{"formula": "IrAgCl₂F₄", "sg": "C2/m, No. 12", "xc": "r2SCAN", "rms atomic displacement of silver per Cartesian direction at 298 K [Å]": 0.157, "rms atomic displacement of iridium per Cartesian direction at 298 K [Å]": 0.120, "rms atomic displacement of chlorine per Cartesian direction at 298 K [Å]": 0.146, "rms atomic displacement of fluorine per Cartesian direction at 298 K [Å]": 0.172}
{"formula": "Cd₂Na₄Si₃O₁₀", "sg": "C2/c, No. 15", "xc": "r2SCAN", "rms atomic displacement of sodium per Cartesian direction at 298 K [Å]": 0.124, "rms atomic displacement of cadmium per Cartesian direction at 298 K [Å]": 0.092, "rms atomic displacement of silicon per Cartesian direction at 298 K [Å]": 0.077, "rms atomic displacement of oxygen per Cartesian direction at 298 K [Å]": 0.106}
{"formula": "MnBa₃S₅", "sg": "I4/mcm, No. 140", "xc": "r2SCAN+rVV10", "rms atomic displacement of barium per Cartesian direction at 298 K [Å]": 0.111, "rms atomic displacement of manganese per Cartesian direction at 298 K [Å]": 0.098, "rms atomic displacement of sulfur per Cartesian direction at 298 K [Å]": 0.125}
{"formula": "FeBiSbO₆", "sg": "P312, No. 149", "xc": "r2SCAN+U", "rms atomic displacement of bismuth per Cartesian direction at 298 K [Å]": 0.068, "rms atomic displacement of iron per Cartesian direction at 298 K [Å]": 0.069, "rms atomic displacement of antimony per Cartesian direction at 298 K [Å]": 0.060, "rms atomic displacement of oxygen per Cartesian direction at 298 K [Å]": 0.083}
{"formula": "Ba3V2O8", "sg": "R-3m", "xc": "r2SCAN", "rms atomic displacement of barium per Cartesian direction at 298 K [Å]": 0.105, "rms atomic displacement of vanadium per Cartesian direction at 298 K [Å]": 0.079, "rms atomic displacement of oxygen per Cartesian direction at 298 K [Å]": 0.126}
{"formula": "Mg₂BaSe₃", "sg": "Immm, No. 71", "xc": "r2SCAN+rVV10", "rms atomic displacement of barium per Cartesian direction at 298 K [Å]": 0.117, "rms atomic displacement of magnesium per Cartesian direction at 298 K [Å]": 0.107, "rms atomic displacement of selenium per Cartesian direction at 298 K [Å]": 0.103}
{"formula": "VTiY₂O₆", "sg": "P2₁/c, No. 14", "xc": "r2SCAN+U", "rms atomic displacement of yttrium per Cartesian direction at 298 K [Å]": 0.070, "rms atomic displacement of titanium per Cartesian direction at 298 K [Å]": 0.061, "rms atomic displacement of vanadium per Cartesian direction at 298 K [Å]": 0.058, "rms atomic displacement of oxygen per Cartesian direction at 298 K [Å]": 0.077}
{"formula": "Ca2Pd3Ge", "sg": "R-3m", "xc": "r2SCAN", "rms atomic displacement of calcium per Cartesian direction at 298 K [Å]": 0.104, "rms atomic displacement of palladium per Cartesian direction at 298 K [Å]": 0.090, "rms atomic displacement of germanium per Cartesian direction at 298 K [Å]": 0.088}
{"formula": "Ba2Fe2O5", "sg": "Imma", "xc": "r2SCAN+U", "rms atomic displacement of barium per Cartesian direction at 298 K [Å]": 0.080, "rms atomic displacement of iron per Cartesian direction at 298 K [Å]": 0.077, "rms atomic displacement of oxygen per Cartesian direction at 298 K [Å]": 0.096}
{"formula": "CrCuF₆", "sg": "R3̄, No. 148", "xc": "r2SCAN+U", "rms atomic displacement of copper per Cartesian direction at 298 K [Å]": 0.074, "rms atomic displacement of chromium per Cartesian direction at 298 K [Å]": 0.072, "rms atomic displacement of fluorine per Cartesian direction at 298 K [Å]": 0.098}
{"formula": "Sn(SO₄)₂·2H₂O", "sg": "P2₁/c, No. 14", "xc": "r2SCAN+rVV10", "rms atomic displacement of tin per Cartesian direction at 298 K [Å]": 0.095, "rms atomic displacement of hydrogen per Cartesian direction at 298 K [Å]": 0.171, "rms atomic displacement of sulfur per Cartesian direction at 298 K [Å]": 0.102, "rms atomic displacement of oxygen per Cartesian direction at 298 K [Å]": 0.130}
{"formula": "Ta₇GdO₁₉", "sg": "P6̄c2, No. 188", "xc": "r2SCAN", "rms atomic displacement of gadolinium per Cartesian direction at 298 K [Å]": 0.076, "rms atomic displacement of tantalum per Cartesian direction at 298 K [Å]": 0.064, "rms atomic displacement of oxygen per Cartesian direction at 298 K [Å]": 0.083}
{"formula": "Ti₂ScN₂", "sg": "Immm, No. 71", "xc": "r2SCAN", "rms atomic displacement of scandium per Cartesian direction at 298 K [Å]": 0.062, "rms atomic displacement of titanium per Cartesian direction at 298 K [Å]": 0.056, "rms atomic displacement of nitrogen per Cartesian direction at 298 K [Å]": 0.061}
{"formula": "Pd₂GdSi₂", "sg": "I4/mmm, No. 139", "xc": "r2SCAN", "rms atomic displacement of gadolinium per Cartesian direction at 298 K [Å]": 0.076, "rms atomic displacement of palladium per Cartesian direction at 298 K [Å]": 0.080, "rms atomic displacement of silicon per Cartesian direction at 298 K [Å]": 0.077}
{"formula": "BaVO₆P", "sg": "P2₁/c, No. 14", "xc": "r2SCAN", "rms atomic displacement of barium per Cartesian direction at 298 K [Å]": 0.099, "rms atomic displacement of vanadium per Cartesian direction at 298 K [Å]": 0.080, "rms atomic displacement of phosphorus per Cartesian direction at 298 K [Å]": 0.083, "rms atomic displacement of oxygen per Cartesian direction at 298 K [Å]": 0.107}
{"formula": "NaI·2H2O", "sg": "P-1", "xc": "r2SCAN+rVV10", "rms atomic displacement of sodium per Cartesian direction at 298 K [Å]": 0.192, "rms atomic displacement of oxygen per Cartesian direction at 298 K [Å]": 0.200, "rms atomic displacement of hydrogen per Cartesian direction at 298 K [Å]": 0.257, "rms atomic displacement of iodine per Cartesian direction at 298 K [Å]": 0.186}
{"formula": "CrP₄ (chromium tetraphosphide)", "sg": "C2/c, No. 15", "xc": "r2SCAN", "rms atomic displacement of chromium per Cartesian direction at 298 K [Å]": 0.063, "rms atomic displacement of phosphorus per Cartesian direction at 298 K [Å]": 0.066}
{"formula": "Ca3RuO6", "sg": "P21/c", "xc": "r2SCAN", "rms atomic displacement of calcium per Cartesian direction at 298 K [Å]": 0.089, "rms atomic displacement of ruthenium per Cartesian direction at 298 K [Å]": 0.061, "rms atomic displacement of oxygen per Cartesian direction at 298 K [Å]": 0.094}
{"formula": "Ta2Co", "sg": "I4/mcm", "xc": "r2SCAN", "rms atomic displacement of tantalum per Cartesian direction at 298 K [Å]": 0.063, "rms atomic displacement of cobalt per Cartesian direction at 298 K [Å]": 0.064}
{"formula": "Al₂Fe", "sg": "Fddd, No. 70", "xc": "r2SCAN", "rms atomic displacement of iron per Cartesian direction at 298 K [Å]": 0.064, "rms atomic displacement of aluminum per Cartesian direction at 298 K [Å]": 0.075}
{"formula": "SnCaF₆", "sg": "R3̄, No. 148", "xc": "r2SCAN", "rms atomic displacement of calcium per Cartesian direction at 298 K [Å]": 0.123, "rms atomic displacement of tin per Cartesian direction at 298 K [Å]": 0.115, "rms atomic displacement of fluorine per Cartesian direction at 298 K [Å]": 0.172}
{"formula": "Sn₄MgTe₅", "sg": "R3̄m, No. 166", "xc": "r2SCAN+rVV10", "rms atomic displacement of magnesium per Cartesian direction at 298 K [Å]": 0.131, "rms atomic displacement of tin per Cartesian direction at 298 K [Å]": 0.123, "rms atomic displacement of tellurium per Cartesian direction at 298 K [Å]": 0.102}
{"formula": "AlLaTe₂", "sg": "Pm, No. 6", "xc": "r2SCAN+rVV10", "rms atomic displacement of lanthanum per Cartesian direction at 298 K [Å]": 0.083, "rms atomic displacement of aluminum per Cartesian direction at 298 K [Å]": 0.113, "rms atomic displacement of tellurium per Cartesian direction at 298 K [Å]": 0.092}
{"formula": "Li₂WO₆Te", "sg": "P2₁/c, No. 14", "xc": "r2SCAN", "rms atomic displacement of lithium per Cartesian direction at 298 K [Å]": 0.127, "rms atomic displacement of tungsten per Cartesian direction at 298 K [Å]": 0.078, "rms atomic displacement of tellurium per Cartesian direction at 298 K [Å]": 0.080, "rms atomic displacement of oxygen per Cartesian direction at 298 K [Å]": 0.103}
{"formula": "Fe₂Zr₄N", "sg": "Fd3̄m, No. 227", "xc": "r2SCAN", "rms atomic displacement of zirconium per Cartesian direction at 298 K [Å]": 0.072, "rms atomic displacement of iron per Cartesian direction at 298 K [Å]": 0.097, "rms atomic displacement of nitrogen per Cartesian direction at 298 K [Å]": 0.069}
{"formula": "hexagonal-diamond Ge", "sg": "P63/mmc", "xc": "r2SCAN", "rms atomic displacement of germanium per Cartesian direction at 298 K [Å]": 0.084}
{"formula": "MgKP", "sg": "P4/nmm, No. 129", "xc": "r2SCAN", "rms atomic displacement of potassium per Cartesian direction at 298 K [Å]": 0.137, "rms atomic displacement of magnesium per Cartesian direction at 298 K [Å]": 0.100, "rms atomic displacement of phosphorus per Cartesian direction at 298 K [Å]": 0.096}
{"formula": "Ni(VO)2(PO4)2·4H2O", "sg": "I4/m", "xc": "r2SCAN+U", "rms atomic displacement of nickel per Cartesian direction at 298 K [Å]": 0.101, "rms atomic displacement of vanadium per Cartesian direction at 298 K [Å]": 0.071, "rms atomic displacement of hydrogen per Cartesian direction at 298 K [Å]": 0.175, "rms atomic displacement of phosphorus per Cartesian direction at 298 K [Å]": 0.074, "rms atomic displacement of oxygen per Cartesian direction at 298 K [Å]": 0.107}
{"formula": "face-centered cubic platinum", "xc": "r2SCAN", "rms atomic displacement of platinum per Cartesian direction at 298 K [Å]": 0.075}
{"formula": "Cs₂Ge₂S₅", "sg": "C2/c, No. 15", "xc": "r2SCAN+rVV10", "rms atomic displacement of cesium per Cartesian direction at 298 K [Å]": 0.177, "rms atomic displacement of germanium per Cartesian direction at 298 K [Å]": 0.141, "rms atomic displacement of sulfur per Cartesian direction at 298 K [Å]": 0.163}
{"formula": "Hf3ZrS8", "sg": "R-3m", "xc": "r2SCAN+rVV10", "rms atomic displacement of hafnium per Cartesian direction at 298 K [Å]": 0.102, "rms atomic displacement of zirconium per Cartesian direction at 298 K [Å]": 0.110, "rms atomic displacement of sulfur per Cartesian direction at 298 K [Å]": 0.099}
{"formula": "CrHfSi", "sg": "Pnma, No. 62", "xc": "r2SCAN", "rms atomic displacement of hafnium per Cartesian direction at 298 K [Å]": 0.060, "rms atomic displacement of chromium per Cartesian direction at 298 K [Å]": 0.071, "rms atomic displacement of silicon per Cartesian direction at 298 K [Å]": 0.068}